Calculated properties

rev-vdW-DF2 run on Ti(CH3)2/C54-TiSi2(131) (Si/Ti-terminated, axis convention a < b < c) finished: d_min(Ti–Si), adsorbate Ti to surface Si = 2.48 Å, shortest adsorbate-surface Ti-Ti bond length = 2.85 Å, d_min(C–Ti), adsorbate C to surface Ti = 2.30 Å, longest intra-adsorbate Ti-C bond length = 2.20 Å, longest intra-adsorbate C-H bond length = 1.12 Å